Computed values

Task: estimate the ωB97M-V//ωB97X-D3(BJ) result for the gas-phase dissociative ionization e⁻ + GaHMeCl → GaHMe⁺ + Cl + 2 e⁻ (remark: not checked against measurements).
Answer: thermodynamic threshold energy at 0 K 11.03 eV

Task: estimate the LDA on r²SCAN+rVV10 geometries result for a free-standing HfO2 slab (parent phase: tetragonal P42/nmc, orientation: (101), cation layers: 5) (Miller indices referred to a 3.6 × 3.6 × 5.2 Å cell, NH substituted for O, 4 per 45 Å² surface cell on each side) (remark: not checked against measurements).
Answer: E(parent bulk) − E(monoclinic P21/c bulk) 114.6 meV per cation

Q: What does ωB97M-V//ωB97X-D3(BJ) give for the reactant adduct in the vapor-phase ligand-exchange step RhCl3 + BH3 → RhHCl2 + BH2Cl (S = 0) (remark: not checked against measurements; a ground state's spin is unsure)?
A: The ΔH_298 with respect to the isolated reactants is -71.4 kJ/mol.

Q: What does DFT-r2SCAN give for substitutional As on the Al site (As_Al) in corundum (alumina) (charge -2, atom: As with 3 O at 2.00 Å, part of the defect)?
A: The QTAIM atomic charge of As in the ground state is 0.56 e.

Q: What does rev-vdW-DF2//PBE0-D3(BJ) give for the gas-phase reaction Zn(C2H5)F → ZnF + C2H5 (remark: not checked against measurements)?
A: The reaction enthalpy ΔrH at T = 298 K is 284.0 kJ/mol.

Q: What does r²SCAN + Landauer transport give for B in fcc Cu (at the Σ3 (111)[1-10] coherent twin STGB) (interstitial, 1.51 solute atoms/nm²) (remark: this method missed its lab check on pure metals' clean boundaries; the solute hardly binds there; the solute's site lies off the boundary plane; may not be converged)?
A: The ΔγGB (specific resistance change from the clean GB) is 0.098 fΩ m², the RA product is 0.123 fΩ m², the mean reflection coefficient for electrons is 12.1 % and the area-normalised Landauer conductance, G/A is 0.9816 ×10¹⁵ S/m².

Task: estimate the scalar-relativistic r²SCAN result for an isolated pair of neutral Fe and Ir atoms (lowest electronic state found, spin-unrestricted).
Answer: Nα − Nβ at R = 0.3 Å 1, Nα − Nβ at R = 0.35 Å 1, Nα − Nβ at R = 0.4 Å 3, Nα − Nβ at R = 0.45 Å 3, Nα − Nβ at R = 0.5 Å 3 and Nα − Nβ at R = 0.6 Å 3

Task: estimate the DFT-PBEsol result for polar orthorhombic (Pca21) ZrO2 with Sr on 6.25% of the cation sites and compensating vacancies on 3.12% of the O sites (zero pressure, one Zr30Sr2O62 SQS) (remark: not checked against measurements).
Answer: calculated Eg (counting any defect levels) 3.49 eV